First-principles data

Y<sub>6</sub>GeTe<sub>3</sub>S<sub>2</sub> (space group C2/m) by r²SCAN+rVV10 -> plasma frequency 3.49 eV, rms Fermi velocity 5.63 ×10⁵ m/s, resistivity times mean free path 23.4 ×10⁻¹⁶ Ω m², lowest plasma frequency 2.41 eV, highest plasma frequency 3.95 eV, resistivity times mean free path along best axis 18.4 ×10⁻¹⁶ Ω m²